KAgTeF6 (P3) was studied in DFT-r2SCAN, where its nearest-neighbour bond length d(Te–F) equals 1.95 angstrom, its nearest-neighbour bond length d(Ag–F) equals 2.31 angstrom and its nearest-neighbour bond length d(K–F) equals 2.67 angstrom.

Zr2Ru12Si7 (P-6) was studied in DFT-r2SCAN, where its nearest-neighbour bond length d(Ru–Si) equals 2.29 angstrom and its nearest-neighbour bond length d(Zr–Si) equals 2.96 angstrom.

Within DFT-r2SCAN, LaRhPtGa2 (P4/nmm) is found to have a nearest-neighbour bond length d(Rh–Ga) of 2.50 angstrom, a nearest-neighbour bond length d(Pt–Ga) of 2.54 angstrom and a nearest-neighbour bond length d(La–Ga) of 3.29 angstrom.

Within r²SCAN+rVV10, C8H6O4S2W (P-1) is found to have a nearest-neighbour bond length d(H–C) of 1.09 angstrom, a nearest-neighbour bond length d(C–O) of 1.14 angstrom, a minimum C–C interatomic distance of 1.36 angstrom, a nearest-neighbour bond length d(C–S) of 1.73 angstrom and a nearest-neighbour bond length d(W–C) of 2.02 angstrom.